Simulation summary

At the rev-vdW-DF2 level, a neutral mercury antisite on the magnesium site (HgMg) (8-fold site) in hexagonal Hg3Mg5 (P63/mcm, no. 193) (32-atom supercell, Mg-rich conditions) (remark: doubtful: it includes the strain energy of another functional's geometry) shows a formation energy E_f of 1.06 eV.

At the DFT-PBEsol level, orthorhombic HfN2Zr(100) surface (Pmmn, no. 59) (d_slab = 6.3 Å) shows a density of electronic states g(E) within roughly 0.2 eV on either side of the Fermi level of 0.639 states/eV per atom.

According to SevenNet-l3i5 (machine-learned potential), orthorhombic MoP2Ti(010) surface (Imm2, no. 44) (d_slab = 8.3 Å) has a γ_surf of 2.02 J m-2.

According to DFT-PBEsol, monoclinic O4SnZr (P21/c, no. 14) has an incompressibility of 227 GPa.

According to DFT-PBE, hexagonal IrMn3(0001) surface (P63/mmc, no. 194) (d_slab = 8.0 Å) (remark: doubtful) has a density of electronic states g(E) within roughly 0.2 eV on either side of the Fermi level of 1.226 states/eV per atom.

According to PBE+D3(BJ), the (11-20) surface of wurtzite BP (P63mc) (9.5 Å film) has an ionisation energy of 5.49 eV.

At the AM05 level, orthorhombic AlCuNi(010) surface (Imm2, no. 44) (d_slab = 8.3 Å) shows a density of electronic states g(E) within roughly 0.2 eV on either side of the Fermi level of 0.507 states/eV per atom.

At the PET-OMAD-S (machine-learned potential) level, orthorhombic N5NbTi4(001) surface (Immm, no. 71) (d_slab = 7.5 Å) shows a γ_surf of 2.95 J m-2.

At the DFT (LDA) level, tetragonal O4SiSn(100) surface (P-421m, no. 113) (d_slab = 6.7 Å) (remark: doubtful: it includes the strain energy of another functional's geometry) shows a γ_surf of 1.49 J m-2.

At the vdW-DF-C09 level, a 2D slab of monoclinic FeS2Te2V (Cm, no. 8) (1 ML) (remark: doubtful) shows a work function Φ of 4.26 eV.

According to DFT-PBEsol, monoclinic GeO8SiSn2 (P2/m, no. 10) has an a of 4.543 Å, a b of 3.005 Å and a c of 9.100 Å.

According to PET-OMat-S (machine-learned potential), cubic C4Si3W (P-43m, no. 215) has an average volume per atom of 11.3 A^3/atom.

At the DFT-PBEsol level, a sheet of PdTaNbS6 (Cm) (1 layer) shows a density of electronic states g(E) within roughly 0.2 eV on either side of the Fermi level of 0.163 states/eV per atom.

At the DFT (LDA) level, a neutral silver antisite on the indium site (AgIn) in trigonal Ag3In (P-3m1, no. 164) (36-atom supercell) (remark: doubtful) shows a density of electronic states g(E) within roughly 0.4 eV on either side of the Fermi level of 0.308 states/eV per atom.

According to DFT-PBEsol, a (100) film of TiSi (about 10 Å thick, with Cu for the outermost Si) has a work function Φ of 3.14 eV.

At the rev-vdW-DF2 level, Nb2W2S3Se4Te (Cm) shows an average volume per atom of 20.9 A^3/atom.